DFT results

the reaction Ru(acac)3(g) + 3/4 AlH3(N(CH3)3)(g) → Ru(s) + 3/4 AlH3(g) + Hacac(g) + 19/4 C2H4(g) + 2 CO2(g) + 3/4 HCN(g) (Hacac: acetylacetone (enol), acac: acetylacetonate) was studied in RPBE//rev-vdW-DF2 (remark: this method missed its lab check, putting depositions too far uphill), where its electronic reaction energy equals 2.55 eV, its reaction free energy with each gas at 1 bar (200 °C) equals -3.75 eV, its reaction free energy with each gas at 1 bar (300 °C) equals -4.93 eV and its reaction free energy with each gas at 1 bar (400 °C) equals -6.09 eV.

the reaction Mo(PhEt)2(g) + 16 O2(g) → Mo(s) + 16 CO2(g) + 10 H2(g) (PhEt: ethylbenzene) was studied in rev-vdW-DF2 (remark: this method missed its lab check, putting depositions too far uphill), where its electronic reaction energy equals -62.22 eV, its reaction free energy with each gas at 1 bar (200 °C) equals -68.51 eV, its reaction free energy with each gas at 1 bar (300 °C) equals -69.53 eV and its reaction free energy with each gas at 1 bar (400 °C) equals -70.59 eV.

Within rev-vdW-DF2, the reaction Rh(hfac)(CO)2(g) + 4 H2(g) → Rh(s) + 3/2 CF3CHO(g) + 5/2 CO(g) + 3/2 CH4(g) + 3/2 HF(g) (hfac: hexafluoroacetylacetonate) (remark: this method missed its lab check, putting depositions too far uphill) is found to have an electronic reaction energy of -0.01 eV, a reaction free energy with each gas at 1 bar (200 °C) of -1.67 eV, a reaction free energy with each gas at 1 bar (300 °C) of -2.09 eV and a reaction free energy with each gas at 1 bar (400 °C) of -2.49 eV.